Calculated properties

We ran DFT-r2SCAN on Zr₂TiNiPd₃As₄ (Pm) and found that its formation energy from the elements is -0.86 eV per atom.
We ran DFT-r2SCAN on La₂PdAg (P2₁/m) and found that its La 5d contribution to N(EF) in states per eV per La atom is 1.23, its La 4f contribution to N(EF) in states per eV per La atom is 0.12, its Pd 4d contribution to N(EF) in states per eV per Pd atom is 0.12 and its Ag 4d contribution to N(EF) in states per eV per Ag atom is 0.042.
We ran DFT-r2SCAN on Zr2Ni3P3 (Pnma) and found that its single-crystal elastic constant C44 is 96.7 GPa, its single-crystal elastic constant C55 is 88.3 GPa and its single-crystal elastic constant C66 is 130 GPa.
We ran r2SCAN with spin–orbit coupling on La₂CdO₂Se₂ (P4₂/nmc) and found that its spin splitting of the valence band is 0.00 meV, its spin-splitting coefficient αVB is 0.00 eV Å, its conduction-electron spin splitting is 0.00 meV and its linear spin-splitting coefficient of the conduction band is 0.00 eV Å.
We ran DFT-r2SCAN on Sc4Ir2Cu (R-3m) and found that its density of states at the Fermi level is 0.62 per eV per atom.
We ran DFT-r2SCAN on MgZr2Rh3 (P4/mmm) and found that its bulk modulus B is 146 GPa.
We ran r2SCAN+rVV10 on Pr3RuCl3 (Pnma) and found that its mean atoms-in-molecules (AIM) charge on Pr is 1.43 e, its mean atoms-in-molecules (AIM) charge on Ru is -1.80 e and its mean atoms-in-molecules (AIM) charge on Cl is -0.83 e.
When CsNiAsO₄ (R-3) is calculated with r2SCAN+U, the NN As–O separation is 1.67 Å, the NN Ni–O separation is 2.08 Å and the NN Cs–O separation is 2.96 Å.
When NH₄CN₇ (P2₁) is calculated with r2SCAN+rVV10, the electron DOS mass mde is 19 m_0, the Nc at 300 K is 2e+21 cm⁻³, the energy distance from the lowest conduction band to the next is 0.07 eV, the valence-band hole effective mass is 11 m_0, the valence band DOS mass is 11 m_0 and the Nv at 300 K is 8.9e+20 cm⁻³.
We ran r2SCAN+rVV10 on CsNpSeS (P-3m1) and found that its electric field gradient (EFG) Vzz at sulfur nuclei is 0.30 ×10²¹ V/m², its asymmetry parameter of the electric field gradient at S is 0.00, its abs(CQ) for S is 0.507 MHz and its highest nuclear quadrupole resonance frequency of sulfur is 0.254 MHz.
We ran DFT-r2SCAN on SrNb₂O₆ (Pbam) and found that its effective mass of electrons is 0.82 m_0.
We ran DFT-r2SCAN on Sr3Mg7Pt4 (C2/m) and found that its volume-normalized absorption cross section of a small nanosphere in water (400–700 nm) is 28 μm²/μm³ and its volume-normalized absorption cross section of a small nanosphere in water (700–1350 nm) is 4.9 μm²/μm³.